Computed values

When CaMg3Ta2N6 (space group C2/m, No. 12) is calculated with r2SCAN meta-GGA, the electric field gradient V_zz at Ca is -3.07 ×10²¹ V/m², the EFG asymmetry (Ca) is 0.64, the Ca quadrupolar coupling constant C_Q (absolute value) is 3.03 MHz, the Ca NQR frequency ν_NQR (highest line) is 0.620 MHz, the electric field gradient V_zz at Ta is -2.97 ×10²¹ V/m² and the EFG asymmetry (Ta) is 0.99.
We ran r2SCAN+U on Mg3Fe3O8 (space group R-3m, No. 166) and found that its distance between the nearest iron and oxygen atoms is 1.84 Å and its distance between the nearest magnesium and oxygen atoms is 2.02 Å.
We ran r2SCAN meta-GGA on Sc6Ru5Rh (space group Immm, No. 71) and found that its C_abs/V of a small sphere in water (400–700 nm) is 15 μm²/μm³ and its C_abs/V of a small sphere in water (700–1350 nm) is 11 μm²/μm³.
When Tc2Br8F (space group P-1, No. 2) is calculated with r2SCAN+rVV10, the net magnetization is 0.5 μ_B/atom.
When IrNb3Te6 (space group P6322) is calculated with r2SCAN meta-GGA, the unscreened Drude plasma energy is 1.16 eV, the lowest unscreened intraband plasma energy over electric-field directions is 0.93 eV, the position of the lowest plasmon resonance is 19.46 eV, the solar absorptance of an opaque sample is 55 %, the visible light transmittance of a 10 nm film is 34 % and the width of the hyperbolic region is 0.00 eV.
We ran HSE06 hybrid DFT on U2VSe6 (space group C2/m, No. 12) and found that its calculated band gap in one spin channel is 2.35 eV.
When Gd3ONTe2 (space group Pnma) is calculated with r2SCAN shifted to the HSE06 gap, the refractive index along the a axis at 589 nm is 3.02, the refractive index n_b at 589 nm is 3.39 and the n (E ∥ c, λ = 589 nm) is 2.93.
We ran HSE06 hybrid DFT on NaPdInF6 (space group P-31c) and found that its calculated band gap E_g is 4.2 eV.
When Li3LuS3 (space group R-3, No. 148) is calculated with r2SCAN meta-GGA, the m* of holes parallel to the (001) plane is 2.0 m₀ and the hole effective mass along [001] is 0.36 m₀.
When BiMnSe3 (space group P2_1/m, No. 11) is calculated with r2SCAN+rVV10, the distance between the nearest manganese and selenium atoms is 2.52 Å and the distance between the nearest bismuth and selenium atoms is 2.82 Å.
We ran r2SCAN meta-GGA on ScInGe (space group Cmcm, No. 63) and found that its C_abs/V of a small sphere in water (400–700 nm) is 12 μm²/μm³ and its C_abs/V of a small sphere in water (700–1350 nm) is 4.0 μm²/μm³.
We ran r2SCAN meta-GGA on Ca3Ga11 (space group Immm, No. 71) and found that its per-atom electron population of the occupied Ga(4s) states is 1.1, its band center ε_4s − E_F of occupied Ga states is -6.34 eV, its per-atom electron population of the occupied Ga(4p) states is 2.2 and its band center ε_4p − E_F of occupied Ga states is -3.58 eV.
We ran r2SCAN meta-GGA on ScPd2ZnGa2 (space group P-3m1, No. 164) and found that its interband part of Im ε(ω) at a photon energy of 0.5 eV is 95, its interband part of Im ε(ω) at a photon energy of 0.75 eV is 40, its interband part of Im ε(ω) at a photon energy of 1 eV is 26, its interband part of Im ε(ω) at a photon energy of 1.25 eV is 17, its interband part of Im ε(ω) at a photon energy of 1.5 eV is 21 and its interband part of Im ε(ω) at a photon energy of 2 eV is 11.
When MgPtCuAl (space group F-43m, No. 216) is calculated with r2SCAN meta-GGA, the DOS at E_F with SOC is 0.28 per eV per atom and the atomization energy per atom with SOC is 4.22 eV atom⁻¹.
We ran r2SCAN+U on Ba4Fe3MoO12 (space group P4/mmm, No. 123) and found that its electron mass m* in the basal (ab) plane is 2.2 m₀ and its effective electron mass in the c direction is 0.42 m₀.
When CoSb2O4 (space group P4_2/m, No. 84) is calculated with r2SCAN+U, the electron band mass is 1.20 m₀.
When BaPtAgSn2 (space group P4/nmm) is calculated with r2SCAN meta-GGA, the interband part of Im ε(ω) at a photon energy of 0.5 eV is 48, the interband part of Im ε(ω) at a photon energy of 0.75 eV is 28, the interband part of Im ε(ω) at a photon energy of 1 eV is 25, the interband part of Im ε(ω) at a photon energy of 1.25 eV is 21, the interband part of Im ε(ω) at a photon energy of 1.5 eV is 19 and the interband part of Im ε(ω) at a photon energy of 2 eV is 13.
We ran r2SCAN meta-GGA on Pd7Bi (space group Fm-3m, No. 225) and found that its Drude plasma frequency is 2.87 eV, its r.m.s. Fermi speed is 1.97 ×10⁵ m/s and its ρλ is 13.8 ×10⁻¹⁶ Ω m².
When Na3IrO4 (space group Cmmm, No. 65) is calculated with r2SCAN meta-GGA, the calculated band gap E_g is 1.0 eV.
We ran r2SCAN+rVV10 shifted to the HSE06 gap on NH4BC4N4 (space group I41/a) and found that its n(E ⊥ c) at 589 nm is 1.59 and its n (E ∥ c, λ = 589 nm) is 1.60.
When Sc6ZnIn5 (space group Cmmm) is calculated with r2SCAN meta-GGA, the distance between the nearest scandium and indium atoms is 3.03 Å and the distance between the nearest scandium and zinc atoms is 3.05 Å.
We ran r2SCAN meta-GGA on ZrTi2Al (space group Amm2, No. 38) and found that its average Zr Bader charge is 0.29 e, its average Ti Bader charge is 0.49 e and its average Al Bader charge is -1.27 e.
We ran r2SCAN meta-GGA on La17Al4Si9N33 (space group F-43m) and found that its electron effective mass m_n* (density of states) is 2.5 m₀, its effective DOS N_c (T = 300 K) is 9.6e+19 cm^-3, its energy separation to the next conduction band is 0.00 eV, its effective mass of holes is 1.3 m₀, its hole DOS effective mass is 1.1 m₀ and its valence-band effective DOS at 300 K is 3e+19 cm^-3.
We ran r2SCAN meta-GGA on BaLaAu2 (space group P4/mmm) and found that its interband part of Im ε(ω) at a photon energy of 3 eV is 3.9 and its interband part of Im ε(ω) at a photon energy of 5 eV is 6.0.